HSE06 gives Ge1 Li2 Se3 [Cmc2₁, No. 36] a calculated energy gap of 2.5 eV. r2SCAN gives As1 Nb3 [Pm3̄n, No. 223] a shear modulus μ of 90.9 GPa and a Young's modulus (Y) of 235 GPa. HSE06 gives Ca6 Hf1 O8 [Cmmm, No. 65] a calculated lowest direct bandgap of 5.27 eV, a ρ_calc of 4.23 g/cm3 and an energy relative to the most stable decomposition products of 51 meV per atom. HSEsol gives Au1 Ba24 In16 P31 [P1, No. 1] a calculated E_g^SOC of 0.79 eV and an energy relative to the most stable decomposition products of 39 meV per atom. r2SCAN+rVV10 predicts that a (1 1 0) slab of ordered Hg₀.₅Cd₀.₅Te [I4̄2d, No. 122] has a surface energy of 0.3 J/m^2. r2SCAN gives a (0001) slab of Cd1 Cl1 H1 O1 [P3̄m1, No. 164] a semilocal ionisation potential IP = E_vac − E_V of 8.28 eV and an E_vac − E_CBM (semilocal DFT) of 5.62 eV. r2SCAN gives a (1 1 0) slab of Hf1 Na2 O6 Te1 [P2₁/c, No. 14] a surface energy of 1.4 J/m^2. r2SCAN+rVV10 predicts that Ba1 Sn1 Zr1 [P4/nmm, No. 129] has an average volume per atom of 33 A^3/atom.